{"formula": "ordered Cs₀.₂₅Rb₀.₇₅Se₃", "sg": "P1, triclinic", "xc": "HSE06", "D_calc [g cm⁻³]": 3.857, "avg. NN distance r_NN [Å]": 2.647, "lattice parameter a [Å]": 4.913, "lattice parameter b [Å]": 10.22, "c [Å]": 11.60, "average nearest-neighbor distance around Cs (CN = 11) [Å]": 3.880}
{"formula": "Cs₂NaLi₂Br₅", "sg": "C2/m, monoclinic", "xc": "r2SCAN", "remark": "doubtful: the cell and its end members may not have kept one structure", "mixing enthalpy with respect to C2/m Cs₂Li₃Br₅ and C2/m Cs₂Na₃Br₅ [meV atom⁻¹]": -22.21}
{"formula": "InAlSe₃", "sg": "Cmc2₁, orthorhombic", "xc": "DD-r²SCANH", "calculated widest band gap in the vicinity of the Fermi level [eV]": 2.392, "calculated energy separation between the highest filled and lowest empty states [eV]": 2.392}
{"formula": "BaMg₄In₈", "sg": "C2/m, monoclinic", "xc": "HSE06", "electronic DOS in a window of about ±0.4 eV centered on the Fermi energy [states/eV per atom]": 0.346}
{"formula": "ZrPdSi", "sg": "Pnma, orthorhombic", "case": "Hf atom occupying a Zr lattice site (Hf_{Zr}), 1 in every 8 substituted", "xc": "HSE06", "calculated energy separation between the highest filled and lowest empty states [eV]": 0.000}
{"formula": "GdCu₂In", "case": "(110) surface slab, t ≈ 9 Å, outermost Gd atoms replaced with Hf", "xc": "HSE06", "calculated bandgap energy [eV]": 0.00}
{"formula": "antiperovskite Sc₃InN", "case": "Pd atom occupying an In lattice site (Pd_{In}), doped with 25% palladium", "xc": "PBEsol", "electronic DOS in a window of about ±0.4 eV centered on the Fermi energy [states/eV per atom]": 0.583}
{"formula": "Pd₆SnBi₂", "sg": "Cm, monoclinic", "case": "Al atom occupying a Sn lattice site (Al_{Sn}), 1 in every 4 substituted", "xc": "r2SCAN", "electronic DOS in a window of about ±0.4 eV centered on the Fermi energy [states/eV per atom]": 0.381}
{"formula": "A15 Mo₃Ge", "sg": "Pm3̄n, cubic", "case": "Pd atom occupying a Ge lattice site (Pd_{Ge}), 1 in every 8 substituted", "xc": "HISS", "electronic DOS in a window of about ±0.4 eV centered on the Fermi energy [states/eV per atom]": 0.378}
{"formula": "La8Sb2Te4SeS", "sg": "C2/m", "xc": "PBEsol", "bulk modulus B [GPa]": 64}
{"formula": "SrCa₂Cu₉", "sg": "C2/m, monoclinic", "case": "(100) surface plane, 8.4 Å slab", "xc": "r2SCAN", "vacuum work function [eV]": 3.25}
{"formula": "V8Mo4Cr", "sg": "C2/m", "xc": "PBEsol", "bulk modulus B [GPa]": 228}